According to DFT-r2SCAN, chlorine in an interstitial position (Cl_i) in BN (F-43m, no. 216) (net charge +1 e) has a shortest Cl–B interatomic distance of 1.60 angstrom and a separation between the chlorine atom and each of its 2 nearest nitrogen atoms of 1.68 angstrom. At the LAK with a full core hole on r2SCAN geometries level, an O atom (neighbours Ga at 1.83 Å (which has 4 O), Ga at 1.85 Å (5 O), Ga at 1.89 Å (5 O)) in amorphous Ga2O3 (defect-free, quenched sample 7, 1 eV broadening, energy scale calibrated to ZnO's measured peak) (remark: such values missed their lab check; a learned potential made the glass) shows a leading-edge position of the O K-edge XAS at σ_abs = 0.25 Mb of 533.02 eV, an O K-edge absorption centroid position in the 528–548 eV window of 539.58 eV, an oxygen K-edge absorption peak energy (1st of 3 peaks) of 534.4 eV, an absorption peak position E_peak at the O K edge (peak 2 of 3) of 536.3 eV and an energy of the 3rd of 3 peaks in the O K-edge XAS spectrum of 547.3 eV. At the DFT-r2SCAN level, the substitutional Zn-F pair (both on Cu sites) in Cu (Fm-3m, no. 225) (2.64 Å pair in a 108-site cell, parent sites 2.53 Å apart, 2 host atoms common to both first shells) (remark: this method missed its lab check on indium's pairs in Cu and Ag) shows a pair binding energy (positive when binding is favorable) of 0.086 eV. At the DFT-r2SCAN level, a Zn atom (bonded to 4 O; 1.82 Å from the defect) at an O vacancy (charge +2; the missing O was bonded to 1 Ga and 2 Zn; nearest metals Zn at 1.8 Å, Ga at 2.4 Å, Zn at 2.5 Å, Zn at 2.7 Å and Ga at 2.8 Å) in amorphous In-Ga-Zn oxide (In:Ga:Zn = 1:3:6) (remark: such values missed their lab check; a learned potential made the glass; includes a lasting rearrangement of the glass) shows a ⁶⁷Zn quadrupole coupling constant (C_Q) of -8.8 MHz and an EFG asymmetry parameter η of 0.86. According to G0W0@ωB97X-D3(BJ)//ωB97X-D3(BJ), gaseous Ru(iPrCp) (name: (isopropylcyclopentadienyl)ruthenium) (remark: not checked against measurements) has an ionization energy of occupied level 19, counted from the highest, degenerate levels grouped of 15.3 eV, an ionization energy of occupied level 20, counted from the highest, degenerate levels grouped of 16.5 eV, an ionization energy of occupied level 21, counted from the highest, degenerate levels grouped of 17.3 eV, an ionization energy of occupied level 22, counted from the highest, degenerate levels grouped of 17.7 eV, an ionization energy of occupied level 23, counted from the highest, degenerate levels grouped of 19.4 eV and an ionization energy of occupied level 24, counted from the highest, degenerate levels grouped of 22.1 eV. At the binary-encounter-Bethe (BEB) theory on Hartree-Fock orbitals with an ωB97M-V threshold level, gaseous ZnFCl (name: chlorofluorozinc) (remark: this method missed its lab check) shows a σ_max (total electron-impact ionization) of 6.55 Å². According to ωB97M-V//ωB97X-D3(BJ), gaseous Co(tBu-dad)2 (name: bis(1,4-di-tert-butyl-1,4-diazabutadiene)cobalt) (remark: spin-contaminated) has a contribution of nitrogen 2p atomic orbitals to the molecular orbital that loses an electron on vertical ionization of 47 %, a contribution of carbon 2p atomic orbitals to the molecular orbital that loses an electron on vertical ionization of 43 %, a contribution of cobalt 3d atomic orbitals to the molecular orbital that loses an electron on vertical ionization of 5 % and an RMS radius of the vertically ionized orbital of 1.9 angstrom. At the DFT-r2SCAN level, cubic In2O3 (space group Ia-3) in which Se replaces 2.08% of the O atoms (9.5×10²⁰ cm⁻³) (periodic neutral impurities, r2SCAN lattice of the undoped host, spin-orbit coupling neglected) (remark: not checked against measurements) shows a CB velocity ratio (doped/undoped, corrected for zone folding, at the E_F expected for 1 e⁻ per dopant) of 1, a spectral weight retained by the unfolded CB at the energy that one electron per dopant would fill it to of 96 %, a fraction of conduction-band weight on selenium at the level one electron per dopant would fill to of 1.5 % and a contribution of the replaced host atom to the conduction band before doping, at the Fermi level for one electron per dopant of 0.9 %. According to DD-PBE0 on HSE06 geometries, a mercury-for-gallium substitution (Hg_Ga) in wurtzite GaN (P63mc, no. 186) (charge 0, spin 1/2, about Cs symmetry, nucleus: Ga with 4 N at 1.94 to 1.95 Å, 3.51 Å from the atom with the most spin) (remark: the isotropic part lacks core polarization) has a Fermi contact term for ⁶⁹Ga of -11.9 MHz and an anisotropic part (A∥ − a_iso)/2 of the ⁶⁹Ga hyperfine interaction of 0.37 MHz. At the r2SCAN ΔSCF on HSE06 geometries level, an O atom (bonded to 1 H at 0.97 Å and 1 In at 2.09 Å with an angle of 106°; bonded to the added H; 2.6 Å into the amorphous InGa3Zn2O8 from the interface) at a Ga vacancy with added 3 H (charge 0; 2.5 Å into the amorphous InGa3Zn2O8 from the interface) in a stack of a-HfO2/a-InGa3Zn2O8 stack (remark: atoms' shifts narrowly missed their lab check; one small model of the interface) shows an O 1s binding energy shift relative to the average inside the defect-free amorphous InGa3Zn2O8 of 0.31 eV. At the PBEsol on r2SCAN+rVV10 geometries level, a freestanding (-111)-oriented monoclinic ZrO2 (P21/c) thin film with a thickness of 6 cation layers (2 × H2O on each surface, 2 Al replacing Zr with 1 O vacancy per 44 Å², dopants in cation layer 1) (remark: the same calculation in r2SCAN+rVV10 missed its lab check; includes a lasting rearrangement of the host) shows an energy of segregation from the centre of the film (negative if exothermic) of -0.960 eV per Al. According to RPBE ΔSCF on r2SCAN+rVV10 geometries, a surface Ta atom (bonded to 3 N, and to Cl and Mo of the adsorbate; 0.1 Å above the adsorbate-free surface's top heavy atom) beside reacted MoCl5 (split into Cl2Mo (on Ta) and 3 × Cl (on Ta)) on bare θ-TaN(0001), ending in Ta (coverage 1.12 per nm²) (remark: its lab check passed, but had no case like this; the surface is metastable, as it has a lower form; other products may be lower) has a Ta 4f7/2 CLS relative to the substrate component of -0.55 eV. According to r2SCAN on HSE06 geometries, a tungsten-for-gallium substitution (W_Ga) in indium gallium zinc oxide InGaZnO4 (P2/m, no. 10) (Ga and Zn ordered in rows, charge +1, spin 1, about Cs symmetry, nucleus: Ga with 4 O at 1.88 to 1.90 Å, 3.19 Å from the atom with the most spin) has a C_Q(⁶⁹Ga) of -8.90 MHz and a net unpaired spin inside the atomic Voronoi polyhedron of 0.023 electrons. According to HSE06 on r2SCAN geometries, InGaZnO4 (R3m) with Ta on 11.1% of the Zn sites (1.4×10²¹ cm⁻³) (crystal with Ga and Zn in separate layers, periodic array of neutral dopants, at the undoped r2SCAN lattice, site symmetry m, no spin-orbit coupling) (remark: not checked against measurements; another form is close in energy, and other methods may prefer it) has an E_V(doped) − E_V(undoped) with the host cores aligned of -0.188 eV, an unfolded spectral weight of the valence band maximum of 55 %, a VBM weight on Ta of 0.2 %, a conduction-band shift ΔE_c relative to the undoped crystal, aligned at the host cores of -0.319 eV, a spectral weight retained by the conduction band edge of 99 % and a Ta-projected weight of the conduction-band edge of 0.9 %. According to harmonic transition-state theory on optB88-vdW//rev-vdW-DF2, MoBr4(ads) → MoBr3(ads) + Br(ads) on Mo3Si(110) (Si termination, I precoverage 5.9 nm⁻²) (in-plane cell area 1.35 nm²) (remark: the same calculation in rev-vdW-DF2 missed its lab check on clean surfaces' barriers; any barrier to entering the layer is left out; may be too fast, as any rise to the separated fragments isn't counted) has a log₁₀ of the reaction probability per gas-surface collision at 300 °C, without blocking by the layer of -6.6. According to HSE06 (partly with r2SCAN force constants) + T-matrix and Boltzmann transport, an indium-for-carbon substitution (In_C) in zinc-blende CSi (q = +1, S = 2/2, without phonon–carrier scattering, n_def = 1×10²⁰ cm⁻³) (remark: the same calculation in r2SCAN missed its lab check on dopants that give free carriers; the defect's scattering is probably a little low; leaves out scattering by the defect's spin or reorientation; may not be converged in the phonon mesh; rough, as its electronic state depends on the k-points) has a LTC at 300 K with the defect modelled solely by changes in interatomic force constants of 185 W m⁻¹ K⁻¹.